DFT results

Compound & Symmetry & System & Theory & Bulk modulus [GPa] & lab value \\
\hline
LuZnGe & P6$_{3}$/mmc & - & SevenNet-l3i5 (machine-learned potential) & 72 & - \\
VCrPt$_{14}$ & Imm2 & - & SevenNet-0 (machine-learned potential) & 250 & - \\
NaCrS2 & P-3m1 & - & PET-OMat-S (machine-learned potential) & 58 & - \\
C8H6Te2 & P21/c & - & r2SCAN+D3(BJ) & 11 & - \\
Y$_{3}$Zn$_{2}$Ga & P$\bar{3}$m1 & - & HSE06 & 65 & - \\
Cs$_{2}$WCl$_{4}$I$_{2}$ & I4/mmm & - & PET-MAD-S 1.6 (machine-learned potential) & 12 & - \\
NaGaAsH & P6$_{3}$mc & - & r2SCAN & 39 & - \\
ScWO$_{4}$ & Cmmm & - & r2SCAN & 221 & - \\
EuTaS$_{4}$ & C2/c & - & SevenNet-0 (machine-learned potential) & 41 & - \\
half-Heusler ZrPtPb & - & - & HSE06 & 136 & - \\
ordered AlAs$_{0.5}$Sb$_{0.5}$ & R3m & - & SevenNet-l3i5 (machine-learned potential) & 56 & - \\
Ca$_{8}$Co & Fm$\bar{3}$m & - & LDA & 23 & - \\
ZnSiO$_{3}$ & R3c & - & rigid-ion Morse (force field) & 190 & ZnSiO3 (ilmenite): bulk modulus = 216 GPa (K' assumed 4, static compression XRD) \\
CrPt5 & P4/mmm & - & PET-OMat-S (machine-learned potential) & 219 & - \\
Cd$_{2}$GeS$_{4}$ & I$\bar{4}$2m & - & r2SCAN & 35 & - \\
LiRuC$_{2}$O$_{6}$ & R$\bar{3}$ & - & PBEsol & 83 & - \\
W$_{3}$Ru$_{4}$Ti & I4/mmm & on the lattice of Nb3Ru4Ti & PBEsol & 249 & - \\
ScC$_{2}$ & C2/m & - & r2SCAN & 128 & - \\
Ag$_{4}$WO$_{5}$ & I4/m & - & PET-OMAD-S (machine-learned potential) & 80 & - \\
Sr2HfS4 & Pbam & - & r2SCAN & 58 & - \\
CdAlPTe & R3m & - & PBEsol & 59 & - \\
Ca$_{4}$ZnPb$_{2}$ & R$\bar{3}$m & - & PBEsol & 33 & - \\
WRh & Pmma & - & HSE06 & 331 & - \\
Sc$_{4}$RuIr & I422 & at 4 GPa & PBEsol & 123 & - \\